DFT results

Q: What does rev-vdW-DF2//r²SCAN+rVV10 give for the etch step SF6(g) → F (on 1 Zr) + F (on 2 Zr) + SF4 (on 1 Zr), where the SF4 is held only through its F, with no bond from its S to the surface (SF6 breaking its S-F bond) on bare (-111) surface of monoclinic ZrO2 (1.33 nm² cell) (remark: not checked against measurements; the path was followed in a higher electronic state)?
A: The product energy with respect to the separated reactants is -0.21 eV.

Q: What does optB88-vdW//rev-vdW-DF2 give for *CH3C(O)CC(CH)O + *O → *CH2C(O)CC(CH)O + *OH on Ir(211) (remark: not checked against measurements)?
A: The energy change of the surface reaction, each species adsorbed on its own is -0.14 eV.

Task: estimate the optB88-vdW//rev-vdW-DF2 result for CH3_ad → CH2_ad + H_ad on Ru(0001) with a pre-existing CH3 adlayer of density 6.9 nm⁻² (1.02 nm² cell) (remark: not checked against measurements).
Answer: energy change of the surface reaction, each species adsorbed on its own 0.43 eV

Task: estimate the RPBE//rev-vdW-DF2 result for the reaction AlH2(Cp)* → AlH(Cp)* + H* on Al-terminated θ-CuAl2(001) (remark: this method puts whole depositions too far uphill).
Answer: energy change of the surface reaction, each species adsorbed on its own 0.07 eV

Q: What does rev-vdW-DF2 give for cyclo[C(CH2CH2)CHCHCHCH](ads) + O(ads) → cyclo[C(CHCH2)CHCHCHCH](ads) + OH(ads) on Mo(110) (remark: not checked against measurements)?
A: The energy change of the surface reaction, each species adsorbed on its own is 0.23 eV.

Task: estimate the r²SCAN+rVV10 result for the reaction [C2H3O2]* + Zr(NMe2)4 → NMe2* + [C2H3O2]Zr(NMe2)3* (Zr(NMe2)4 = tetrakis(dimethylamido)zirconium) at a full inhibitor layer of acetic acid (bound by AcOH → C2H3O2* + ½ H2; 5.6 per nm²), less one molecule per cell, on TiN(100) (clean surface) (1.78 nm² cell) (remark: not checked against measurements).
Answer: reaction energy with the products still adsorbed, referenced to the separated reactants -0.64 eV

Q: What does HSE06-D3(BJ)//r²SCAN+rVV10 give for the ligand transfer F* + Hacac → acac* + HF, which hands acac to a top Al atom (originally bonded to 4 F and 2 O) on amorphous AlOF (1.39 nm² cell) (remark: not checked against measurements; one site of one small amorphous model; other bonds change too; the product has a lower form; the starting site has a lower form)?
A: The energy of reaction between the separated reactants and the separated products is 0.14 eV.

Task: estimate the optB88-vdW//r²SCAN+rVV10 result for the reaction Ru(tmm)(CO)3 → Ru(tmm)(CO)2* + CO (Ru(tmm)(CO)3 = tricarbonyl(trimethylenemethane)ruthenium) on Ru(0001) surface covered by disordered RuO2 with 3.8 OH/nm² (Ru native-oxide model) (1.57 nm² cell) (remark: not checked against measurements; its electronic state is in doubt; one patch of a glass that a learned potential made; other bonds change too).
Answer: E(separated products) − E(separated reactants) 0.43 eV